Relaxed structures from a DFT study of these cases:
- an O vacancy with added H near the interface of SiO2 on the polar faces of Al0.25Ga0.75N
- an O vacancy near the interface of SiO2 on the polar faces of Al0.25Ga0.75N

They can include metastable forms and reference structures, such as a clean host or a free molecule. Learned potentials proposed many of the starting structures, and made any amorphous part.

A periodic cell (Al20Ga59H7N75O72Si33, charge +3), relaxed in r2SCAN:
266
Lattice="11.4786 0 0 -0.4415 11.4701 0 0.8757 -0.6175 24.9292" pbc="T T T"
N 8.491 7.181 0.5
N 2.292 8.835 0.453
N 4.62 11.065 0.593
N 9.4 4.152 0.71
N 3.291 5.714 0.735
N 0.155 6.44 0.727
N 5.42 7.932 0.692
N 6.239 4.892 0.767
N 7.782 10.323 0.845
N 1.872 0.409 0.881
N 10.368 1.126 0.948
N 7.223 1.901 0.891
N 1.027 3.388 0.877
N 10.75 9.566 0.86
N 4.13 2.696 0.978
Ga 10.289 7.713 1.234
Ga 4.089 9.3 1.209
Ga 3.739 0.845 1.311
Ga 8.028 5.406 1.258
Ga 1.919 7.03 1.27
Ga 7.212 8.516 1.308
Al 1.049 10.061 1.291
Ga 6.787 0.08 1.355
Ga 9.011 2.386 1.422
Ga 2.781 3.973 1.44
Ga 11.149 4.694 1.358
Al 5.016 6.175 1.382
Al 0.586 1.648 1.477
Ga 5.908 3.167 1.514
Al 9.478 10.853 1.452
N 10.268 7.722 3.226
N 4.099 9.226 3.228
N 1.093 9.984 3.221
N 6.768 0.087 3.323
N 3.717 0.85 3.3
N 11.164 4.685 3.32
N 8.03 5.445 3.263
N 5.001 6.219 3.292
N 1.967 7.013 3.269
N 7.152 8.486 3.268
N 9.436 10.799 3.336
N 0.617 1.639 3.354
N 8.972 2.399 3.384
N 5.905 3.2 3.438
N 2.801 3.993 3.387
Ga 1.946 0.325 3.886
Ga 4.115 2.644 3.946
Ga 9.381 4.207 3.934
Al 6.31 4.976 3.921
Al 3.255 5.751 3.906
Ga 0.161 6.486 3.868
Ga 8.506 7.222 3.884
Al 5.413 7.991 3.863
Al 2.378 8.759 3.882
Ga 10.774 9.501 3.863
Ga 7.653 10.27 3.918
Ga 4.562 11.015 3.914
Ga 10.318 1.121 3.954
Ga 7.205 1.869 3.979
Ga 1.027 3.43 3.96
N 6.311 4.971 5.833
N 3.223 5.76 5.822
N 5.399 8.03 5.792
N 2.396 8.74 5.823
N 10.76 9.513 5.828
N 1.934 0.34 5.858
N 10.315 1.112 5.931
N 7.191 1.837 5.944
N 4.109 2.635 5.906
N 0.991 3.434 5.921
N 9.427 4.206 5.913
N 0.179 6.455 5.863
N 8.509 7.243 5.853
N 7.616 10.306 5.898
N 4.586 11.004 5.9
Ga 2.794 3.962 6.437
Al 11.177 4.706 6.434
Al 1.921 6.99 6.421
Ga 10.288 7.739 6.439
Ga 1.048 10.021 6.445
Al 6.746 0.076 6.475
Ga 3.7 0.829 6.496
Ga 0.625 1.612 6.484
Ga 8.969 2.396 6.476
Ga 5.882 3.186 6.479
Ga 8.06 5.47 6.501
Ga 4.997 6.251 6.49
Ga 7.159 8.499 6.483
Al 4.125 9.257 6.462
Ga 9.418 10.765 6.454
N 11.175 4.684 8.337
N 1.923 6.97 8.342
N 6.736 0.091 8.385
N 2.831 3.925 8.389
N 10.248 7.764 8.4
N 4.155 9.234 8.399
N 1.042 10.085 8.414
N 9.42 10.758 8.44
N 3.671 0.864 8.491
N 0.656 1.564 8.529
N 8.968 2.379 8.485
N 5.847 3.219 8.46
N 8.014 5.447 8.486
N 5.049 6.241 8.505
N 7.111 8.471 8.467
Ga 10.311 1.074 8.921
Ga 0.112 6.493 8.913
Ga 7.137 1.875 8.99
Al 4.104 2.664 8.96
Ga 1.06 3.444 8.951
Ga 9.413 4.215 8.961
Ga 3.269 5.697 9.028
Ga 2.349 8.779 8.957
Ga 7.609 10.264 8.986
Al 1.977 0.298 9.071
Al 6.292 4.947 9.117
Ga 8.493 7.253 9.092
Al 5.397 8 9.147
Ga 10.788 9.502 9.069
Ga 4.566 11.02 9.077
N 4.076 2.71 10.817
N 1.023 3.378 10.911
N 9.437 4.133 10.945
N 0.132 6.514 10.85
N 2.264 8.747 10.882
N 7.638 10.281 10.914
N 7.229 1.884 10.977
N 3.187 5.74 11.037
N 1.961 0.362 11.089
N 10.321 1.132 11.056
N 6.3 4.916 11.112
N 8.5 7.232 11.07
N 5.31 8.068 11.135
N 10.783 9.54 11.052
N 4.562 11.008 11.128
Al 0.622 1.623 11.181
Al 8.971 2.38 11.166
Al 1.86 6.998 11.156
Ga 11.237 4.717 11.413
Ga 9.399 10.769 11.36
Ga 3.794 0.97 11.515
Ga 5.81 3.07 11.582
Ga 8.123 5.416 11.563
Ga 6.819 0.102 11.688
Ga 2.767 3.921 11.664
Ga 10.304 7.741 11.74
Ga 7.159 8.539 11.691
Al 3.882 9.297 11.665
Ga 4.953 6.234 11.806
Ga 1.029 10.072 11.936
O 5.227 1.912 13.045
O 2.72 9.521 13.138
H 2.759 3.749 13.178
O 11.459 5.045 13.177
O 7.626 0.109 13.329
H 10.451 7.743 13.274
O 8.755 5.116 13.427
O 7.404 8.895 13.465
O 5.064 6.102 13.64
O 0.155 10.633 13.611
H 8.1 5.369 14.117
Si 10.287 4.876 14.206
Si 7.583 10.298 14.238
Si 5.328 2.287 14.636
O 9.176 10.51 14.638
O 6.487 3.463 14.723
Si 3.079 9.322 14.728
O 10.28 3.355 14.767
O 4.234 10.427 14.819
O 3.566 7.818 14.946
Si 10.714 10.926 14.872
Si 4.293 6.373 15.037
O 3.861 2.753 15.102
O 3.097 5.272 15.241
O 10.326 6.046 15.319
O 11.306 0.972 15.43
O 1.29 3.207 15.511
O 5.815 1.122 15.632
O 6.698 10.305 15.596
Si 11.307 2.573 15.789
Si 2.799 3.767 15.775
O 7.9 5.455 15.849
O 1.912 9.603 15.825
Si 5.277 11.003 15.904
Si 7.196 3.949 16.101
Si 9.143 6.466 16.333
O 8.917 8.092 16.342
O 5.262 6.424 16.367
O 10.952 9.878 16.355
O 8.267 2.879 16.625
O 6.047 4.11 17.211
Si 9.489 9.36 17.183
Si 1.032 9.462 17.163
O 10.749 2.83 17.296
O 4.665 10.629 17.339
O 3.011 3.753 17.353
O 8.507 10.597 17.449
Si 5.688 5.614 17.731
O 9.579 6.1 17.819
O 1.022 7.992 17.841
Si 9.237 2.788 17.934
O 1.316 10.625 18.234
O 7.045 6.081 18.529
O 10.111 8.998 18.621
O 9.048 1.403 18.709
Si 3.124 4.594 18.717
O 4.448 5.542 18.738
Si 8.429 -0.073 18.808
O 1.85 5.59 18.814
Si 5.294 -0.403 18.898
O 6.854 -0.014 18.975
O 8.793 3.975 18.955
Si 8.549 5.582 18.969
O 4.434 0.946 19.151
Si 1.392 7.085 19.21
Si 1.618 -0.345 19.815
O 3.279 3.448 19.822
O 4.438 9.781 19.8
O 2.634 7.841 19.897
O 2.049 1.187 20.039
Si 3.528 1.885 20.139
Si 9.956 9.788 20.073
O 8.564 10.582 20.072
O 11.618 6.873 20.231
O 11.116 10.89 20.217
O 9.001 6.272 20.335
Si 3.258 9.108 20.699
O 2.085 10.223 20.78
Si 10.236 7.037 21.064
O 9.977 8.63 21.161
O 4.315 1.938 21.538
O 5.778 -0.228 22.077
O 3.619 8.628 22.203
Si 5.24 1.182 22.614
O 10.158 6.473 22.599
O 5.361 4.196 23.241
O 1.548 7.307 23.248
O 6.136 8.648 23.164
O 11.489 4.263 23.301
O 6.448 1.944 23.389
O 10.187 1.91 23.406
O 8.79 4.121 23.402
O 2.758 4.699 23.354
O 7.409 6.268 23.394
O 1.549 0.876 23.507
O 8.756 8.335 23.546
Si 2.7 8.371 23.546
Ga 6.021 10.391 23.516
O 8.209 -0.558 23.562
O 4.677 6.614 23.55
O 10.345 10.346 23.602
Ga 7.027 3.723 23.742
Ga 1.194 5.564 23.699
Si 8.968 6.749 23.686
O 2.032 9.866 23.662
O 4.132 0.662 23.756
Si 10.212 3.456 23.815
Si 6.152 7.242 23.838
Ga 11.281 0.589 23.889
Si 4.208 5.076 23.856
Si 2.719 -0.054 24.048
Si 8.871 9.86 23.995
H 8.067 1.261 24.793
H 1.929 2.758 24.78
H 11.567 9.046 24.767
H 5.101 2.127 24.893

A periodic cell (Al20Ga59H7N75O72Si33, charge +3), relaxed in r2SCAN:
266
Lattice="11.4786 0 0 -0.4415 11.4701 0 0.8757 -0.6175 24.9292" pbc="T T T"
N 8.498 7.184 0.501
N 2.299 8.838 0.459
N 4.626 11.07 0.599
N 9.408 4.156 0.716
N 3.297 5.718 0.744
N 0.162 6.444 0.735
N 5.426 7.936 0.698
N 6.245 4.897 0.772
N 7.789 10.327 0.85
N 1.88 0.412 0.886
N 7.23 1.905 0.895
N 1.035 3.392 0.884
N 10.758 9.57 0.865
N 10.375 1.13 0.953
N 4.136 2.7 0.985
Ga 10.295 7.717 1.238
Ga 4.095 9.304 1.215
Ga 3.746 0.849 1.318
Ga 8.035 5.411 1.261
Ga 1.925 7.035 1.277
Ga 7.22 8.52 1.311
Al 1.057 10.065 1.297
Ga 6.794 0.084 1.358
Ga 9.018 2.39 1.427
Ga 2.787 3.978 1.449
Ga 11.156 4.699 1.365
Al 5.022 6.179 1.388
Al 0.594 1.652 1.481
Ga 5.915 3.172 1.517
Al 9.485 10.856 1.457
N 10.275 7.727 3.231
N 4.106 9.231 3.235
N 1.101 9.989 3.229
N 6.775 0.091 3.327
N 3.723 0.855 3.308
N 11.171 4.69 3.328
N 8.037 5.45 3.266
N 5.007 6.223 3.298
N 1.973 7.018 3.277
N 7.16 8.49 3.272
N 9.444 10.802 3.342
N 0.624 1.643 3.36
N 8.979 2.403 3.39
N 5.912 3.205 3.441
N 2.807 3.998 3.397
Ga 1.953 0.33 3.893
Ga 9.388 4.212 3.938
Al 6.317 4.98 3.924
Al 3.262 5.756 3.915
Ga 0.168 6.491 3.874
Ga 8.514 7.228 3.889
Al 5.421 7.996 3.868
Al 2.385 8.764 3.89
Ga 10.781 9.504 3.87
Ga 7.66 10.275 3.923
Ga 4.57 11.02 3.92
Ga 10.326 1.125 3.958
Ga 7.211 1.873 3.981
Ga 4.124 2.649 3.952
Ga 1.033 3.433 3.967
N 6.318 4.976 5.835
N 3.229 5.766 5.834
N 5.407 8.036 5.797
N 2.403 8.744 5.833
N 10.768 9.516 5.837
N 1.941 0.347 5.868
N 10.324 1.115 5.936
N 7.195 1.841 5.945
N 4.118 2.641 5.912
N 0.998 3.437 5.932
N 9.435 4.211 5.916
N 0.186 6.46 5.871
N 8.518 7.25 5.859
N 7.623 10.312 5.903
N 4.593 11.01 5.906
Ga 2.803 3.966 6.441
Al 11.183 4.712 6.438
Al 1.925 6.995 6.432
Al 6.754 0.082 6.481
Ga 3.709 0.835 6.502
Ga 0.63 1.615 6.493
Ga 8.974 2.399 6.472
Ga 5.891 3.193 6.487
Ga 8.067 5.477 6.505
Ga 5.009 6.257 6.495
Ga 10.295 7.743 6.451
Ga 7.168 8.504 6.49
Al 4.134 9.262 6.467
Ga 1.054 10.027 6.452
Ga 9.425 10.769 6.46
N 11.182 4.69 8.344
N 6.745 0.099 8.392
N 2.838 3.929 8.396
N 1.923 6.975 8.361
N 10.257 7.767 8.416
N 4.165 9.242 8.403
N 1.048 10.093 8.421
N 9.429 10.761 8.446
N 3.682 0.873 8.495
N 8.97 2.379 8.468
N 5.856 3.227 8.47
N 8.022 5.454 8.483
N 5.062 6.248 8.509
N 7.121 8.476 8.472
N 0.661 1.568 8.558
Ga 10.304 1.081 8.927
Ga 1.066 3.451 8.947
Ga 0.112 6.494 8.929
Ga 7.148 1.884 8.998
Al 4.114 2.67 8.967
Ga 9.409 4.212 8.953
Ga 3.283 5.704 9.022
Ga 2.36 8.791 8.957
Ga 7.617 10.268 8.992
Al 1.994 0.301 9.081
Al 6.309 4.955 9.134
Ga 8.497 7.251 9.111
Ga 10.795 9.507 9.08
Ga 4.575 11.029 9.085
Al 5.408 8.008 9.152
N 4.081 2.724 10.827
N 1.025 3.386 10.924
N 9.45 4.127 10.914
N 0.137 6.502 10.894
N 2.273 8.757 10.882
N 7.646 10.289 10.919
N 7.235 1.896 10.988
N 3.199 5.751 11.026
N 1.979 0.371 11.097
N 10.322 1.137 11.062
Al 0.627 1.619 11.143
N 6.317 4.927 11.123
Al 1.875 7.009 11.132
N 8.503 7.239 11.079
N 5.317 8.078 11.138
N 10.792 9.542 11.065
N 4.571 11.019 11.129
Al 8.977 2.39 11.208
Ga 11.216 4.707 11.37
Ga 9.406 10.774 11.37
Ga 3.816 0.984 11.555
Ga 5.823 3.088 11.593
Ga 2.785 3.937 11.633
Ga 6.827 0.108 11.688
Ga 8.141 5.421 11.661
Ga 7.167 8.545 11.7
Al 3.891 9.309 11.666
Ga 4.97 6.243 11.803
Ga 10.289 7.753 11.76
Ga 1.041 10.082 11.944
O 5.175 1.887 13.036
O 2.716 9.553 13.132
H 2.669 3.835 13.164
O 7.628 0.144 13.331
O 11.529 4.972 13.275
O 8.851 5.109 13.329
H 10.49 7.718 13.29
O 7.402 8.933 13.467
O 5.002 6.101 13.63
O 0.167 10.631 13.613
H 0.816 4.507 13.666
Si 10.124 4.851 14.22
Si 7.589 10.332 14.24
Si 5.3 2.284 14.627
O 9.185 10.546 14.624
O 10.265 3.305 14.703
O 6.453 3.456 14.666
Si 3.068 9.332 14.723
O 4.26 10.396 14.808
O 3.5 7.812 14.929
Si 10.729 10.929 14.872
Si 4.263 6.386 15.033
O 3.826 2.755 15.084
O 3.069 5.276 15.259
O 10.337 5.988 15.346
O 11.349 0.974 15.432
O 1.251 3.273 15.419
O 5.773 1.125 15.632
O 6.71 10.343 15.602
Si 11.29 2.574 15.758
Si 2.78 3.767 15.776
O 1.918 9.638 15.829
O 7.884 5.48 15.877
Si 5.272 11.004 15.904
Si 7.184 3.992 16.021
Si 9.122 6.47 16.31
O 8.937 8.106 16.295
O 10.96 9.886 16.347
O 5.23 6.459 16.358
O 8.245 2.905 16.557
O 6.014 4.122 17.129
Si 9.493 9.357 17.165
Si 1.036 9.472 17.164
O 10.729 2.856 17.253
O 4.649 10.622 17.332
O 2.924 3.71 17.356
O 8.513 10.595 17.428
Si 5.67 5.609 17.696
O 9.547 6.163 17.82
O 1.03 7.998 17.833
Si 9.202 2.809 17.873
O 1.312 10.63 18.242
O 7.004 6.071 18.532
O 9.02 1.42 18.644
O 10.113 9.007 18.608
Si 3.091 4.576 18.707
O 4.417 5.512 18.689
Si 8.424 -0.064 18.774
O 1.827 5.583 18.816
Si 5.288 -0.413 18.892
O 8.771 3.989 18.9
Si 8.522 5.596 18.944
O 6.849 -0.024 18.952
O 4.428 0.935 19.154
Si 1.381 7.086 19.206
Si 1.617 -0.353 19.827
O 3.269 3.437 19.818
O 4.439 9.771 19.796
O 2.629 7.83 19.897
O 8.57 10.614 20.047
O 2.048 1.178 20.058
Si 3.527 1.878 20.143
Si 9.945 9.791 20.061
O 11.599 6.89 20.22
O 11.119 10.874 20.233
O 8.981 6.251 20.329
Si 3.259 9.096 20.697
O 2.09 10.213 20.784
Si 10.209 7.035 21.047
O 9.926 8.625 21.141
O 4.325 1.942 21.536
O 5.781 -0.226 22.082
O 3.623 8.617 22.201
Si 5.247 1.187 22.616
O 10.149 6.477 22.587
O 6.137 8.652 23.173
O 5.364 4.196 23.25
O 11.491 4.273 23.306
O 1.55 7.313 23.258
O 6.456 1.947 23.39
O 10.195 1.915 23.413
O 8.795 4.125 23.41
O 2.761 4.703 23.362
O 7.411 6.27 23.399
O 1.555 0.879 23.514
Si 2.708 8.372 23.549
Ga 6.026 10.396 23.52
O 8.215 -0.555 23.568
O 4.681 6.617 23.559
O 8.757 8.338 23.553
O 10.352 10.348 23.605
Ga 7.031 3.727 23.746
Ga 1.199 5.57 23.705
Si 8.972 6.752 23.685
O 2.049 9.871 23.663
O 4.138 0.673 23.761
Si 10.218 3.461 23.821
Si 6.156 7.246 23.845
Ga 11.288 0.591 23.892
Si 4.212 5.079 23.864
Si 8.877 9.863 24
Si 2.729 -0.049 24.052
H 8.074 1.265 24.797
H 1.938 2.762 24.787
H 11.576 9.05 24.772
H 5.102 2.131 24.899

A periodic cell (Al20Ga59H7N75O72Si33, charge +3), relaxed in r2SCAN:
266
Lattice="11.4786 0 0 -0.4415 11.4701 0 0.8757 -0.6175 24.9292" pbc="T T T"
N 8.499 7.176 0.496
N 2.3 8.829 0.453
N 4.627 11.061 0.593
N 9.409 4.147 0.705
N 3.299 5.707 0.734
N 0.164 6.435 0.727
N 5.427 7.928 0.691
N 6.247 4.887 0.764
N 7.789 10.321 0.845
N 1.881 0.403 0.879
N 10.375 1.12 0.946
N 7.232 1.896 0.889
N 1.036 3.381 0.876
N 10.758 9.561 0.858
N 4.138 2.689 0.977
Ga 10.297 7.708 1.234
Ga 4.097 9.294 1.212
Ga 3.747 0.839 1.317
Ga 8.037 5.401 1.258
Ga 1.927 7.024 1.273
Ga 7.22 8.512 1.308
Al 1.057 10.055 1.293
Ga 6.794 0.076 1.358
Ga 9.019 2.381 1.423
Ga 2.789 3.967 1.441
Ga 11.158 4.688 1.359
Al 5.024 6.169 1.382
Al 0.594 1.642 1.477
Ga 5.917 3.162 1.513
Al 9.486 10.847 1.454
N 10.277 7.715 3.224
N 4.108 9.218 3.229
N 1.102 9.976 3.222
N 6.777 0.079 3.323
N 3.725 0.842 3.302
N 11.172 4.678 3.319
N 8.039 5.438 3.26
N 5.009 6.212 3.29
N 1.975 7.005 3.269
N 7.161 8.478 3.267
N 9.445 10.791 3.338
N 0.625 1.63 3.353
N 8.981 2.391 3.383
N 5.914 3.193 3.435
N 2.81 3.985 3.387
Ga 1.954 0.317 3.889
Ga 4.125 2.637 3.947
Ga 9.39 4.199 3.934
Al 6.319 4.968 3.92
Al 3.264 5.743 3.909
Ga 0.17 6.479 3.87
Ga 8.516 7.215 3.886
Al 5.423 7.982 3.866
Al 2.387 8.751 3.885
Ga 10.782 9.491 3.867
Ga 7.661 10.262 3.921
Ga 4.571 11.007 3.917
Ga 10.327 1.113 3.956
Ga 7.213 1.862 3.979
Ga 1.036 3.422 3.96
N 6.32 4.962 5.829
N 3.232 5.752 5.824
N 5.41 8.02 5.794
N 2.405 8.728 5.825
N 10.769 9.5 5.832
N 1.942 0.33 5.861
N 10.324 1.101 5.932
N 7.198 1.827 5.942
N 4.119 2.626 5.905
N 1.001 3.424 5.92
N 9.436 4.197 5.91
N 0.188 6.446 5.861
N 8.52 7.234 5.853
N 7.625 10.295 5.899
N 4.595 10.994 5.9
Ga 2.804 3.953 6.437
Al 11.186 4.697 6.433
Al 1.928 6.978 6.427
Ga 1.056 10.01 6.447
Al 6.756 0.066 6.476
Ga 3.71 0.82 6.495
Ga 0.633 1.603 6.486
Ga 8.977 2.388 6.476
Ga 5.893 3.18 6.482
Ga 8.068 5.462 6.503
Ga 5.009 6.241 6.496
Ga 10.297 7.724 6.45
Ga 7.171 8.487 6.489
Al 4.135 9.245 6.465
Ga 9.427 10.753 6.457
N 11.187 4.674 8.33
N 6.745 0.08 8.385
N 2.842 3.914 8.386
N 1.928 6.955 8.35
N 10.257 7.744 8.414
N 4.165 9.222 8.4
N 1.05 10.071 8.415
N 9.43 10.743 8.442
N 3.682 0.853 8.488
N 0.665 1.553 8.537
N 8.975 2.366 8.477
N 5.857 3.213 8.461
N 8.022 5.437 8.477
N 5.062 6.231 8.508
N 7.125 8.456 8.472
Ga 10.315 1.064 8.914
Ga 1.07 3.44 8.95
Ga 0.119 6.471 8.934
Ga 7.144 1.867 8.988
Al 4.115 2.655 8.958
Ga 9.421 4.21 8.96
Ga 3.283 5.685 9.028
Ga 2.36 8.765 8.956
Ga 7.617 10.25 8.988
Al 1.989 0.284 9.064
Al 6.311 4.939 9.134
Ga 8.498 7.227 9.117
Ga 10.797 9.483 9.071
Ga 4.576 11.009 9.076
Al 5.41 7.989 9.15
N 4.087 2.698 10.813
N 1.04 3.367 10.906
N 9.452 4.122 10.91
N 0.143 6.484 10.883
N 2.275 8.732 10.882
N 7.648 10.27 10.917
N 7.235 1.877 10.973
N 3.202 5.729 11.033
N 1.97 0.346 11.081
N 10.328 1.122 11.05
Al 0.632 1.612 11.144
Al 8.98 2.381 11.146
N 6.315 4.908 11.124
N 8.503 7.206 11.091
N 5.323 8.061 11.136
N 10.791 9.519 11.058
N 4.572 10.999 11.128
Al 1.873 6.981 11.156
Ga 9.411 10.759 11.348
Ga 11.235 4.682 11.439
Ga 3.802 0.961 11.509
Ga 5.819 3.07 11.582
Ga 6.831 0.097 11.679
Ga 2.779 3.911 11.656
Ga 8.142 5.382 11.685
Ga 10.301 7.718 11.745
Ga 7.175 8.523 11.701
Al 3.895 9.285 11.662
Ga 4.97 6.224 11.803
Ga 1.041 10.056 11.916
O 5.212 1.914 13.051
O 2.724 9.51 13.135
H 2.78 3.75 13.172
O 11.474 4.868 13.237
O 7.631 0.139 13.328
H 10.473 7.696 13.281
O 8.741 4.989 13.4
O 7.422 8.926 13.469
O 5.018 6.154 13.641
O 0.166 10.623 13.607
Si 10.165 4.933 14.111
Si 7.585 10.328 14.236
Si 5.301 2.31 14.631
O 9.179 10.566 14.65
O 6.411 3.528 14.698
Si 3.08 9.359 14.728
O 10.2 3.297 14.825
O 4.22 10.486 14.793
Si 10.733 10.913 14.867
Si 4.276 6.413 15.043
O 3.57 7.869 15.007
O 3.83 2.761 15.11
O 3.076 5.309 15.239
H 9.321 3.105 15.324
O 10.294 6.002 15.316
O 11.363 0.965 15.444
O 1.272 3.262 15.483
O 5.82 1.165 15.641
O 6.686 10.34 15.589
Si 11.384 2.535 15.836
Si 2.797 3.808 15.764
O 1.913 9.653 15.825
O 7.815 5.587 15.885
Si 5.264 11.04 15.888
Si 7.139 4.105 16.018
Si 9.104 6.516 16.284
O 8.93 8.149 16.283
O 8.333 3.042 16.447
O 5.224 6.425 16.388
O 10.962 9.898 16.351
O 6.073 4.132 17.221
Si 9.49 9.388 17.161
Si 1.042 9.482 17.164
O 10.733 2.822 17.291
O 2.968 3.769 17.346
O 4.631 10.646 17.311
O 8.51 10.629 17.419
Si 5.666 5.63 17.75
O 9.534 6.19 17.793
O 1.024 8.01 17.834
Si 9.191 2.851 17.873
O 1.312 10.64 18.245
O 8.906 1.464 18.586
O 6.996 6.132 18.566
O 10.092 9.029 18.608
Si 3.091 4.596 18.722
O 4.423 5.528 18.749
Si 8.393 -0.051 18.761
O 1.819 5.594 18.82
Si 5.261 -0.409 18.876
O 8.741 4.03 18.87
Si 8.517 5.649 18.936
O 6.825 -0.045 18.952
O 4.413 0.945 19.141
Si 1.378 7.1 19.207
Si 1.616 -0.349 19.833
O 3.246 3.439 19.815
O 4.417 9.776 19.779
O 2.631 7.833 19.892
O 8.575 10.669 20.038
O 2.043 1.181 20.064
Si 3.521 1.883 20.144
Si 9.934 9.817 20.061
O 11.597 6.921 20.222
O 11.115 10.888 20.232
O 8.996 6.268 20.324
Si 3.255 9.098 20.699
O 2.08 10.21 20.79
Si 10.211 7.06 21.054
O 9.904 8.647 21.137
O 4.332 1.943 21.526
O 5.779 -0.234 22.076
O 3.627 8.615 22.197
Si 5.248 1.181 22.61
O 10.152 6.488 22.584
O 5.369 4.192 23.239
O 1.557 7.303 23.247
O 6.136 8.645 23.164
O 11.488 4.274 23.293
O 6.458 1.941 23.381
O 10.203 1.91 23.397
O 8.797 4.117 23.396
O 2.765 4.693 23.351
O 7.413 6.265 23.391
O 1.555 0.866 23.502
Si 2.713 8.363 23.548
Ga 6.024 10.389 23.518
O 8.213 -0.561 23.559
O 4.681 6.61 23.551
O 8.752 8.334 23.551
O 10.348 10.342 23.595
O 4.135 0.669 23.749
Ga 7.034 3.72 23.742
Ga 1.204 5.561 23.701
Si 8.97 6.748 23.685
O 2.052 9.861 23.657
Si 10.22 3.456 23.812
Si 6.156 7.239 23.838
Ga 11.288 0.584 23.889
Si 4.215 5.07 23.857
Si 2.729 -0.058 24.047
Si 8.875 9.858 23.997
H 8.075 1.254 24.791
H 1.939 2.751 24.779
H 11.576 9.041 24.765
H 5.104 2.118 24.893
